Hg2SnGeP4 [I-4] was studied in r2SCANh, where its V/N equals 24 Å3/atom.
AgO2F6 [P-1, no. 2] (under an applied pressure of 1 GPa) was studied in r2SCAN+D3(BJ), where its V/N equals 12 Å3/atom.
GaIrHfMg [F-43m, no. 216] was studied in r2SCAN-L, where its V/N equals 17 Å3/atom.
Within PET-MAD-S 1.6 (machine-learned potential), Mg3Te2S [Cc, no. 9] ((001) biaxial strain, ε = +0.75%) is found to have a V/N of 30 Å3/atom.
Ti3CN2 [Immm, no. 71] was studied in PET-OMat-S (machine-learned potential), where its V/N equals 10 Å3/atom.
Within DFT-PBEsol, Ti2InS [R3m] is found to have a V/N of 17 Å3/atom.
Within WC, AlPtTa [I4mm, no. 107] is found to have a V/N of 15 Å3/atom.
AlGa3P2Sb2 [P3m1, no. 156] was studied in r2SCAN+SOC, where its V/N equals 24 Å3/atom.